At the r2SCAN level, V5Mg8O16 (#12) shows a mean atomic volume of 10 Å^3/atom.